epsilon-AuSn2 (001), terminated by Sn over Au by r2SCAN => vacuum work function 4.3 eV
Pt8In2As (space group P4/mmm), (101) surface, ending in Pt over In by r2SCAN => vacuum work function 4.7 eV
A15-type V3Ge (111), terminated by 3 V over Ge by r2SCAN => vacuum work function 3.9 eV
La8Bi4SbTe3 (space group R-3m), (10-11) surface, ending in half a plane of Bi2Te2 over 4 La by r²SCAN+rVV10 => vacuum work function 4.3 eV